Computed values

r²SCAN run on Sr2RhO3 (space group Immm) finished: m_e* = 1.40 mₑ
r²SCAN run on TbNi₂Si₂ (space group I4/mmm) finished: stiffness coefficient c11 = 255 GPa, stiffness coefficient c12 = 75.1 GPa, stiffness coefficient c13 = 106 GPa, stiffness coefficient c33 = 238 GPa, stiffness coefficient c44 = 92.2 GPa, stiffness coefficient c66 = 61.2 GPa
r²SCAN run on La3Au2Sn2 (space group C2/m) finished: V/N = 29.2 Å³/atom
r2SCAN+rVV10 run on CsAmS₂ (space group R3̄m) finished: average Cs Bader charge = 0.78 e, average Am Bader charge = 1.76 e, average S Bader charge = -1.27 e
r²SCAN run on NbW (space group Cmmm) finished: interband imaginary permittivity ε″ at 0.5 eV = 41, interband imaginary permittivity ε″ at 0.75 eV = 33, interband imaginary permittivity ε″ at 1 eV = 26, interband imaginary permittivity ε″ at 1.25 eV = 23, interband imaginary permittivity ε″ at 1.5 eV = 24, interband imaginary permittivity ε″ at 2 eV = 24
r2SCAN+rVV10 run on Pt3IrTe8 (space group C2/m) finished: volume-normalized absorption cross section of a small nanosphere in water (400–700 nm) = 14 μm²/μm³, volume-normalized absorption cross section of a small nanosphere in water (700–1350 nm) = 3.9 μm²/μm³
r2SCAN+rVV10 run on FeVSe4 (space group P21/m) finished: E_form = -0.55 eV/atom
r²SCAN run on PaSc₂Os₃ (space group P3̄m1), 189Os Mössbauer spectrum finished: site-averaged isomer shift δ_IS referenced to a ¹⁸⁹Ir source = -1.11 mm/s
r²SCAN run on TaNi₇P₂ (space group I4/mmm) finished: average Ta Bader charge = 1.36 e, average Ni Bader charge = -0.08 e, average P Bader charge = -0.40 e
r2SCAN+rVV10 run on InP₅ (space group Pmc2₁) finished: density = 3.51 g/cm^3
r²SCAN run on Rh₂PdSn (space group I4/mmm) finished: volume-normalized absorption cross section of a small nanosphere in water (400–700 nm) = 16 μm²/μm³, volume-normalized absorption cross section of a small nanosphere in water (700–1350 nm) = 4.3 μm²/μm³
r²SCAN run on AgGa₉Al₂ (space group C2/m) finished: E_form = 0.11 eV/atom